Formula  System  Method  Remark  Result
an isolated pair of neutral Ca and I atoms  lowest electronic state found, classical scattering by the repulsive part of the potential, by centre-of-mass energy  scalar-relativistic MP2  not checked against measurements  momentum-transfer cross section (at 100 eV) 5.13 Å²; momentum-transfer cross section (at 300 eV) 2.99 Å²; momentum-transfer cross section (at 1000 eV) 1.47 Å²; momentum-transfer cross section (at 3000 eV) 0.730 Å²
O at the Σ3 (111)[1-10] symmetric tilt grain boundary in fcc Ir  one solute atom per 0.77 nm²  r2SCAN meta-GGA  only its sign was checked against measurements  Rice-Wang change in the work of separation per solute atom (negative if embrittling) (solute at its most stable site on either fracture surface) -3.55 eV; change in the work of separation per area (solute at its most stable site on either fracture surface) -0.74 J/m²
Si(OH)F₂–CH₃ + H₃O⁺(aq) (Si–C acid hydrolysis, low-k OSG cluster model)  associative pathway, 3 additional explicit waters, etchant concentration 1 mol/L  r2SCAN-D4/SMD//B3LYP-D4  this method missed its lab check; the change with temperature is unreliable; probably too high, as the hydronium must stay beside the bond  log10 of the Eyring rate per bond in s⁻¹ (80 °C, 1 mol/L of etchant) -14.1; log10 of the Eyring rate per bond in s⁻¹ (160 °C, 1 mol/L of etchant) -10.9
Be-doped wurtzite ZnO with Be on 25% of cation sites  (0001) epitaxial film, +1% biaxial strain, alloy modeled by one Zn₃₆Be₁₂O₄₈ SQS  DFT-LDA  not checked against measurements  electromechanical coupling kt² 7.4 %